| formula | space group | case | theory | remark | result |
|---|---|---|---|---|---|
| Rb2LiCdF6 | Fm-3m | neutral F interstitial, 40-atom cell | DFT (LDA) | doubtful: the average over energy may be far from the value at the Fermi level itself, and can even change the other way | mean density of states in a window of roughly ±0.4 eV centred on E_F 0.589 states/eV per atom |
| MgPb2SnSe4 | P-1 | neutral Pb vacancy, 32-atom cell, from the pure elements | r2SCAN+rVV10+SOC | doubtful: it includes the strain energy of another functional's geometry | formation energy 1.38 eV |
| HfGe2 | Cmcm | (100) surface, 9.5 Å film | BEEF-vdW | doubtful: the cell's symmetry or starting geometry may have kept it from a lower structure | electron work function 4.64 eV |
| BiSb₅Te₉ | P3m1, no. 156 | cadmium incorporated on the bismuth sublattice (Cd_Bi), 1 in 4 | HSE06+D3(BJ) | - | computed largest gap near E_F 0.517 eV; computed HOMO-LUMO gap 0.000 eV |
| Hf₄Zr₄Ir₄CoNi₃ | P-43m, no. 215 | - | PBEsol+DMFT | - | max. long-lived d moment (PM state) 0.701 μ_B; largest unscreened (instantaneous) d-shell local moment 1.509 μ_B; m*/m_band 1.274 |
| La₄LuScO₉ | Cm, no. 8 | nitrogen incorporated on the oxygen sublattice (N_O) (site 1 of 9), 1 in 18 | DFT-r2SCAN | - | net spin magnetic moment per cell 1 μ_B; maximum site-projected spin moment 0.774 μ_B |
| Mg₂RuCoSb₂ | C2/c, no. 15 | aluminum incorporated on the cobalt sublattice (Al_Co), 1 in 4 | BEEF-vdW | - | mean density of states in a window of roughly ±0.4 eV centred on E_F 0.537 states/eV per atom; spin polarization near E_F -1.81 %; net spin magnetic moment per cell 1.654 μ_B; maximum site-projected spin moment 0.787 μ_B |
| Np₂Rh₂In(100) | P4/mbm, no. 127 | 3.7 Å film | DFT-PBEsol | - | surface formation energy 1.60 J m-2 |
| W2TiMoTe8 | Pmm2 | neutral Te-on-W antisite (site 1 of 2), 24-atom cell | DFT-HSE06 | - | mean density of states in a window of roughly ±0.4 eV centred on E_F 0.368 states/eV per atom |
| Ti₂Co | - | slab model of the (001) surface, about 10 Å thick ({100} on the underlying cubic axes), with Zr for the outermost Ti | HSE12s | - | electron work function 3.70 eV |
| Rh₉Co₂Zn | P4/mmm, no. 123 | - | HISS | - | maximum site-projected spin moment 2.550 μ_B |
| InGaSe₃ | P2₁/m, no. 11 | two-dimensional structure, 3 layers | DFT (LDA) | doubtful | ionization potential 5.74 eV |
| AgCu₇ | Cmmm, no. 65 | gold incorporated on the silver sublattice (Au_Ag), 1 in 4 | DFT-PBEsol | - | substitution energy E_sub -0.48 eV |
| As₂Te₅ | C2/m, no. 12 | - | MS-B86bl | - | mean density of states in a window of roughly ±0.4 eV centred on E_F 0.152 states/eV per atom |
| ordered Ga₀.₆Al₀.₄P₀.₄Sb₀.₆(11-20) | R3m, no. 160 | 8.3 Å film | r2SCAN+SOC | - | ionization potential 5.08 eV |
| CaMgScIn | F-43m, no. 216 | hafnium incorporated on the scandium sublattice (Hf_Sc), 1 in 8 | DFT-HSE06 | - | mean density of states in a window of roughly ±0.4 eV centred on E_F 0.511 states/eV per atom |
| Zr₄Mo₄CN₇ | Pm, no. 6 | neutral vacancy on the molybdenum sublattice (V_Mo) (site 3 of 4), 32-atom cell | DFT-HSE06 | - | mean density of states in a window of roughly ±0.4 eV centred on E_F 0.252 states/eV per atom |
| HfPtS₂Se₂ | P-3m1, no. 164 | neutral platinum-on-sulfur antisite (Pt_S), 24-atom cell | GW (G0W0 from HSE06) | - | computed largest gap near E_F 1.813 eV; computed HOMO-LUMO gap 1.813 eV |
| Fe5Pt | R-3m | (11-20) surface, 7.7 Å film | DFT-PBEsol | not the ground state | surface formation energy 0.65 J m-2 |
| YAl3N4 | Pm-3m | - | DFT-PBEsol | - | formation energy from the elements -1.05 eV atom⁻¹ |
| VNbO₄(001) | C2/m, no. 12 | 6.2 Å film | GAM | doubtful: it includes the strain energy of another functional's geometry | surface formation energy 0.42 J m-2 |
| δ-Al₃Ni₂ | - | copper incorporated on the nickel sublattice (Cu_Ni), 1 in 18 | DFT-PBEsol | - | substitution energy E_sub 0.81 eV |
| WMo₂S₅Te | Cm, no. 8 | two-dimensional structure, 2 layers | r2SCAN+D3(BJ) | - | cleavage energy 0.48 J m-2 |
| BaHg₂(110) | Imma, no. 74 | 4.3 Å film | BEEF-vdW | - | electron work function 2.93 eV |